| Compound | Symmetry | Method | Volume [Å³/atom] |
|---|---|---|---|
| Ga3P2N | Cc | PBE | 17 |
| AgPdZn2 | P2/m | PBEsol | 15 |
| ordered Zr0.5Hf0.5O2 | I41/a | PBEsol | 11 |
| HfTiN | Cmmm | PET-MAD-S 1.6 (machine-learned potential) | 14 |